Simulation summary

Task: estimate the r²SCAN, without spin-orbit coupling, over all directions result for chalcopyrite BeSiN2 (space group I-42d).
Answer: CBM effective mass 0.36 m₀

Task: estimate the r²SCAN, without spin-orbit coupling, over all directions result for wurtzite MgS.
Answer: CBM effective mass 0.29 m₀

Q: What does r²SCAN+rVV10, without spin-orbit coupling, over all directions give for monoclinic Ga₂S₃?
A: The CBM effective mass is 0.29 m₀.

Task: estimate the HSE06 with spin-orbit coupling where it matters, over all directions result for Al4Ge3O12 (space group P2/m).
Answer: CBM effective mass 0.43 m₀

Q: What does r²SCAN, without spin-orbit coupling, over all directions give for orthorhombic SbO(AsO₄) (space group P2₁2₁2₁)?
A: The CBM effective mass is 0.43 m₀.

Q: What does r²SCAN, without spin-orbit coupling, over all directions give for triclinic Ag₃₁Pb₂Cu₁₆O₄(PO₄)₁₅ (space group P1)?
A: The CBM effective mass is 5.39 m₀.

Task: estimate the r²SCAN, without spin-orbit coupling, over all directions result for monoclinic ordered Ge₀.₇₅Si₀.₂₅O₂ (space group P2₁/c).
Answer: CBM effective mass 0.33 m₀

Q: What does HSE06 with spin-orbit coupling where it matters, over all directions give for Ga2TaSbO8 (space group P2/c)?
A: The CBM effective mass is 2.16 m₀.

Task: estimate the HSE06 with spin-orbit coupling where it matters, over all directions result for monoclinic SiO(SO₄) (space group C2/c).
Answer: CBM effective mass 0.58 m₀

Task: estimate the r²SCAN+rVV10 result for rock salt MnTe.
Answer: CBM effective mass 0.29 m₀

Task: estimate the HSE06 with spin-orbit coupling where it matters, over all directions result for monoclinic gallium aluminum oxide (Ga₄Al₂O₉) (space group C2/m) (carriers: electrons).
Answer: CBM effective mass 0.33 m₀

Q: What does r²SCAN+rVV10 give for orthorhombic K₃Mn₂H₂Cl₅ (space group Immm)?
A: The CBM effective mass is 10.73 m₀.

Q: What does HSE06 with spin-orbit coupling where it matters, over all directions give for tetragonal Si₂O₃Cl₂ (space group I4̄2d)?
A: The CBM effective mass is 0.52 m₀.

Q: What does r²SCAN+rVV10 give for Li2TeO4 (space group P21/c)?
A: The CBM effective mass is 0.72 m₀.

Q: What does r²SCAN, without spin-orbit coupling, over all directions give for hexagonal SiC (space group P6₃)?
A: The CBM effective mass is 0.41 m₀.
When SiC (phase not stated) is measured, the electron mass is 0.6 m_e.

Q: What does HSE06 with spin-orbit coupling where it matters, over all directions give for orthorhombic BeGaAl₂GeN₅ (space group Cmc2₁)?
A: The CBM effective mass is 0.32 m₀.

Task: estimate the HSE06 with spin-orbit coupling where it matters, over all directions result for Mg4ZnO5 (space group Immm).
Answer: CBM effective mass 0.36 m₀

Task: estimate the r²SCAN+rVV10 result for trigonal silver indium fluoride (Ag₃InF₆) (space group P3̄1c).
Answer: CBM effective mass 0.46 m₀

Q: What does HSE06 with spin-orbit coupling where it matters, over all directions give for hexagonal magnesium zinc oxide (Mg₄Zn₃O₇) (space group P6₃)?
A: The CBM effective mass is 0.34 m₀.

Q: What does HSE06 with spin-orbit coupling where it matters, over all directions give for monoclinic Ga₄Ge₃O₁₂ (space group C2/m) (carriers: electrons)?
A: The CBM effective mass is 0.28 m₀.

Task: estimate the r²SCAN+rVV10 result for monoclinic Sc₂AlSb₃O₁₂ (space group P2₁/c).
Answer: CBM effective mass 0.45 m₀

Task: estimate the r²SCAN, without spin-orbit coupling, over all directions result for trigonal ZnGeN₂ (space group P3m1).
Answer: CBM effective mass 0.18 m₀

Task: estimate the r²SCAN+rVV10, without spin-orbit coupling, over all directions result for CaMgS2 (space group Fd-3m).
Answer: CBM effective mass 0.50 m₀

Q: What does DFT-r2SCAN give for monoclinic MgGaSiN₃ (space group P2₁)?
A: The CBM effective mass is 0.31 m₀.